SevenNet-l3i5+D3(BJ) (machine-learned potential) predicts that Cu2InGaO4 (space group P-6m2) (-0.75% uniaxial strain along [0001]) has a volume of 12.4 A^3/atom.
GW (G0W0@PBE) predicts that ordered Hf0.5Zr0.5Se2 (space group P-3m1) (+2% biaxial strain parallel to (0001), zero out-of-plane strain) has a calculated E_g (direct) of 1.597 eV.
PBE gives TaWCr2N2 (space group P4mm) (remark: doubtful) a density of 12.50 g cm⁻³, a mean distance to the closest neighbouring atom of 2.082 angstrom, a unit-cell edge length a of 2.997 angstrom, a lattice parameter c of 7.347 angstrom and an average Ta-site bond length (5 nearest neighbors) of 2.183 angstrom.
optB88-vdW predicts that ordered Ta0.5Nb0.5P (space group P-6m2) (remark: doubtful) has a mean Fermi velocity ⟨v_F⟩ of 2.890 10⁵ m/s.